Computed values

Crystal  Symmetry  Theory  Result
tetragonal Ti3Pt3Ge2Sn  I-4m2, #119  mBJ  calculated direct band gap 1.162 eV
NaAsTe2  R3m  TPSS  E_form -0.36 eV atom⁻¹